Calculated properties

1. a-SiO2 slab with 4.1 surface OH per nm², reaction O-H* + Hf(NO3)4 → O-Hf(NO3)3* + HNO3 at a full inhibitor layer of acetic acid (bound by AcOH + OH* → C2H3O2* + H2O; 3.4 per nm²), A = 1.45 nm², P = 10 Pa: transition-state theory on r2SCAN+rVV10 (remark: not checked against measurements; one patch of a glass that a learned potential made; the slab has a lower form; with estimated vibrations) log10 of the net rate per site in s⁻¹ at 150 °C, ignoring competing reactions -6.3, log10 of the net rate per site in s⁻¹ at 250 °C, ignoring competing reactions -4.7, log10 of the net rate per site in s⁻¹ at 350 °C, ignoring competing reactions -4.5
2. interstitial H in non-crystalline InGaZnO4, Δμ = 0 relative to ½H2, EF = CBM, sample 1 with 168 atoms: HISS (remark: a learned potential made the glass; the activation energy is too high, to judge by measurements; the highest saddle's energy is only estimated) ΔEf(min) + ΔEm(long-range) for charge state +1 0.77 eV
3. AlH3(N(CH3)3) adsorbed on Al/Ni-terminated NiAl(110) precovered with 12.8 Al per nm², 0.94 nm² cell: optB88-vdW//rev-vdW-DF2 (remark: the same calculation in rev-vdW-DF2 missed its lab check on clean surfaces) adsorption energy E_ads (negative = bound) -1.10 eV, adsorption energy relative to that on the clean surface (positive = destabilized) 0.73 eV
4. CCCHO adsorbed on Ru(10-15): RPBE//rev-vdW-DF2 (remark: the same calculation in rev-vdW-DF2 missed its lab check) ΔEf (vs. CH4(g), H2O(g), H2(g)) 4.27 eV
5. SiBr2CH3(ads) → SiBrCH3(ads) + Br(ads) on the Mo(110) surface: RPBE//rev-vdW-DF2 (remark: a reactant or product has no intact minimum; further bonds break past the saddle) ETS − EIS, with the adsorbed reactant as initial state 0.10 eV
6. ZrO2:(Y,F) in the polar Pca2₁ phase, 6.25% cation-site Y and 3.12% anion-site F, stress-free, one SQS (Zr30Y2O62F2), homogeneous switching, polar layers become spacers and spacers become polar: r2SCAN+rVV10 (remark: not checked against measurements) switching barrier Eb 57.0 meV per formula unit, energy difference between the reversed and initial states at fixed dopant positions 34.8 meV per formula unit, Ps = ΔP/2 along the c axis 50.6 μC cm⁻²
7. free-standing HfO2(111) (rhombohedral R3 parent phase, thickness of 5 cation layers), indexed on a 5.1 × 5.1 × 5.1 Å cell, with 1 × (OH⁻ added on the positive face and H⁺ added on the negative face) per 44 Å² cell, faces named by its polarization as cut: PBEsol on r2SCAN+rVV10 geometries (remark: not checked against measurements; the film left that phase as it relaxed, and what it became depends on the search; sensitive to the arrangement of H) vacuum level offset ΔE_vac (positive polar face minus negative polar face) 0.51 eV
8. gas-phase dissociative ionization e⁻ + NiCl2(cod) → NiCl2⁺ + cod + 2 e⁻, cod: 1,5-cyclooctadiene: B2GP-PLYP-D3(BJ)//ωB97X-D3(BJ) (remark: not checked against measurements; a ground state's spin is unsure) thermochemical threshold at 0 K 12.73 eV